HSE06 gives orthorhombic zinc tin nitride (space group Pna2₁) a HSE06 main Raman peak position in the region above 50 cm⁻¹ of 574 cm⁻¹, a HSE06 Raman efficiency of the most intense line above 50 cm⁻¹ of 1394.2 10⁻⁹ per cm and steradian, a total Raman scattering efficiency above 50 cm⁻¹ (HSE06, LO modes excluded) of 1861.7 10⁻⁹ per cm and steradian, a HSE06 area fraction of the strongest peak in the Raman spectrum of 75 % and an ω_max(Γ) in HSE06 without LO-TO splitting of 691 cm⁻¹.
r2SCAN gives the (110) surface of zinc-blende gallium(III) nitride (space group F4̄3m) a surface energy of 2.02 J/m^2.